First-principles data

When a (001) slab of Ge4Si2Ta3 (C222, no. 21) (20.0-Å-thick slab) is calculated with PET-OMAD-S (machine-learned potential), the surface energy is 1.64 J/m².